Computed values

We ran harmonic transition-state theory on optB88-vdW//rev-vdW-DF2 on the reaction Ru(dmpd)2* → Ru(dmpd)* + dmpd* on Ru(10-15) precovered with 5.9 O per nm² (1.69 nm² cell, dmpd: 2,4-dimethylpentadienyl) (remark: the same calculation in rev-vdW-DF2 missed its lab check on clean surfaces' barriers; the layer rearranges into a higher form than its reference, and a lower one may exist; the search may have missed a lower arrangement of the layer; only an estimate, as no saddle converged; may be too fast, as any rise to the separated fragments isn't counted; DFT didn't follow the whole path) and found that its decadic logarithm of the forward rate coefficient in s⁻¹ at 200 °C is 9.7, its decadic logarithm of the forward rate coefficient in s⁻¹ at 300 °C is 10.6, its decadic logarithm of the forward rate coefficient in s⁻¹ at 400 °C is 11.2 and its log10 γ (reaction probability per gas-phase collision with the surface, no blocking by the layer, 300 °C) is 0.0.
When the elementary step OC(O)CC(O)O* + * → CC(O)O* + CO₂* on Ir(100) is calculated with harmonic transition-state theory on optB88-vdW//rev-vdW-DF2 (remark: the same calculation in rev-vdW-DF2 missed its lab check on barriers), the decadic logarithm of the forward rate coefficient in s⁻¹ at 200 °C is 1.6, the decadic logarithm of the forward rate coefficient in s⁻¹ at 300 °C is 3.7, the decadic logarithm of the forward rate coefficient in s⁻¹ at 400 °C is 5.2 and the 300 °C reverse rate constant per site at unit coverages, log10(k/s⁻¹) is 6.7.
We ran harmonic transition-state theory on optB88-vdW//rev-vdW-DF2 on decomposition of adsorbed RhCl(CO)₂ to adsorbed RhCl(CO) and adsorbed CO on Rh(211) with 5.6 preadsorbed Cl atoms per nm² (simulation cell of 1.07 nm² in the surface plane) (remark: the same calculation in rev-vdW-DF2 missed its lab check on clean surfaces' barriers; the layer rearranges into a higher form than its reference, and a lower one may exist; may be too fast, as any rise to the separated fragments isn't counted) and found that its decadic logarithm of the forward rate coefficient in s⁻¹ at 200 °C is 7.9, its decadic logarithm of the forward rate coefficient in s⁻¹ at 300 °C is 8.8 and its decadic logarithm of the forward rate coefficient in s⁻¹ at 400 °C is 9.3.